Computed values

compound & case & theory & remark & O K-edge σ$_{abs}$ at peak 1 of 2 [Mb] & O K-edge XAS intensity at the top of peak 2 of 2 (as a cross section) [Mb] \\
\hline
amorphous InGaZnO$_4$ quenched at 3 K/ps & O atom (neighbours Ga at 1.83 Å (which has 5 O), In at 2.10 Å (6 O), In at 2.15 Å (5 O)), defect-free, quenched sample 7, 1 eV broadening, energy scale calibrated to ZnO's measured peak & r²SCAN with half a core hole & not checked against measurements; a learned potential made the glass & 0.74 & 1.06 \\